DFT results

rhombohedral Pd₂₀Te₇ [R-3, No. 148], selenium-for-tellurium substitution (12-fold site), 1 of 14 replaced by MACE-MPA-0 (machine-learned potential) => substitution energy E_sub 0.76 eV
cubic Ba₂LaFeO₆ [Fm-3m, No. 225], zirconium-for-lanthanum substitution, 1 of 4 replaced by DFT (r2SCAN) (remark: doubtful: two programs disagree under PBEsol) => total spin moment ms of the cell 13 Bohr magnetons
trigonal Hf₂Pd₃In [P-3m1, No. 164] by DFT (PBEsol) => bulk modulus B 157 GPa
monoclinic MnCu₂Zn₆ [C2/m, No. 12] by DFT (r2SCAN) (remark: not the ground state) => net magnetization 0.42 Bohr magnetons per atom
CoAuCuSn3 [P-3m1] by hybrid DFT (HSE06) => electronic density of states near the Fermi level (within about 0.4 eV) 0.357 states/eV per atom
Pd3Al [P4/mbm], neutral Pd vacancy (site 2 of 3), 32-atom cell by BEEF-vdW => electronic density of states near the Fermi level (within about 0.4 eV) 0.547 states/eV per atom
monoclinic Sr₄P₂ClBr [P2/m, No. 10], neutral lithium interstitial, 32-site supercell, all Δμ = 0 relative to the elemental phases by r²SCAN+D3(BJ) => defect formation energy 1.01 eV
monoclinic CdHgSeTe [Cm, No. 8] by DFT (PBEsol) => GH 13.88 GPa, E_VRH 37.81 GPa, Hill-averaged Poisson ratio 0.362
trigonal In₃PAs₂ [P3m1, No. 156], neutral indium vacancy (site 6 of 6), 48-atom host supercell by hybrid DFT (HSE06) => theoretical E_gap (HOMO-LUMO) 0.000 eV, max. atomic spin moment ms 0.108 Bohr magnetons
BaSrBiCl [Cm] by HISS => orientationally averaged effective hole mass (harmonic average) 0.506 m_e
tetragonal MgPt₄Pd₄ [I4/mmm, No. 139] by EAM (force field) => c44 73.42 GPa, Hill-averaged Poisson ratio 0.381, longitudinal sound velocity vl (polycrystalline) 4.135 km/s, shear sound speed (polycrystalline) 1.813 km/s, ΘD (elastic) 246.0 K
MoAl4 [I4/m], (110) surface, 9.3 Å film by hybrid DFT (HSE06) => workfunction 4.10 eV
Ga3Al4BN8 [Cm], Pb substituting for Ga (site 2 of 2), 1 in 12 by DFT (LDA) (remark: doubtful: it includes the strain energy of another functional's geometry) => substitution energy E_sub 5.13 eV
In2GaAs2Sb [I-4m2], (100) surface, 6.4 Å film by DFT (PBEsol) (remark: doubtful) => workfunction 4.60 eV
Ti₂TeSe₆, polonium-for-tellurium substitution in a sheet, 1 of 5 replaced by mBEEF => E_vac − E_VBM 5.82 eV
monoclinic In₂AlPSb₂ [Cm, No. 8], neutral phosphorus-on-aluminum antisite defect (next to 2 P and 2 Sb), 36-site supercell, all Δμ = 0 relative to the elemental phases by DFT (PBEsol) => defect formation energy 1.68 eV
TaAl7 [Fm-3m], neutral Al-on-Ta antisite, 64-atom cell, Al-rich by WC (remark: doubtful: it includes the strain energy of another functional's geometry) => defect formation energy -0.44 eV
ilmenite NiTiO₃ [R-3, No. 148], potassium-for-titanium substitution, 1 of 8 replaced by DFT (r2SCAN) (remark: not the ground state) => a 5.075 Å, c-axis lattice parameter 13.64 Å, ⟨d⟩ from the doped site to its 6 NNs 2.477 Å, relative change in mean atomic volume 1.388 %
hexagonal YPd₂Al [P6₃/mmc, No. 194], neutral yttrium-on-aluminum antisite defect, 32-atom host supercell by HSE12s => electronic density of states near the Fermi level (within about 0.4 eV) 0.473 states/eV per atom
Cu7Si [Fm-3m], Ga substituting for Si, 1 in 4 by r²SCAN+SOC (remark: doubtful: it includes the strain energy of another functional's geometry) => substitution energy E_sub -0.11 eV
monoclinic Ca₃Ag₂Al₉ [C2/m, No. 12] by MS-PBEl => electronic density of states near the Fermi level (within about 0.4 eV) 0.240 states/eV per atom
Na2LiCoH6, (110) film, about 7 Å thick by N12-SX => theoretical direct gap Eg,dir 4.120 eV
orthorhombic UPbO₄ [Pbcm, No. 57], sulfur-for-oxygen substitution (2-fold site), 6.25% S substitution by DFT (PBEsol) => theoretical maximum bandgap in the neighbourhood of the Fermi energy 1.339 eV, theoretical E_gap (HOMO-LUMO) 1.339 eV
CuGaBr4 [C2] by DFT (PBEsol) => median optical transition energy E_med 7.106 eV
CoPtNi2 [I4/mmm] by PET-OMat-S (machine-learned potential) => GH 88.15 GPa, E_VRH 226.9 GPa, c11 253.9 GPa, c12 144.4 GPa, c13 139.2 GPa, c33 246.4 GPa
tetragonal VMoO₅ [P4/n, No. 85] by LDA+U => theoretical E_gap (HOMO-LUMO) 1.579 eV
orthorhombic Sc₂AlP₃ [C222, No. 21] by hybrid DFT (HSE06) => formation energy from the elements -0.94 eV atom⁻¹
Y₃FeAg, slab model of the (010) surface, thickness ≈ 8 Å, indices referred to the ordered cell, Au substituted for the outermost Ag by DFT (r2SCAN) => net magnetization 0.21 Bohr magnetons per atom
monoclinic NaLiRu₂O₆ [C2, No. 5] by DFT (PBEsol) => electronic density of states near the Fermi level (within about 0.4 eV) 0.470 states/eV per atom
CaPb2Br6 [C2/m], sheet, 1 layer by MS1 => CBM effective mass 0.49 m_e
tetragonal Y₂NBi [P4/nmm, No. 129] by DFT (r2SCAN) => atomic volume 23.4 A^3/atom
trigonal PdPtSb₂ [P-3m1, No. 164] by DFT (r2SCAN) => a 4.133 Å, c-axis lattice parameter 5.619 Å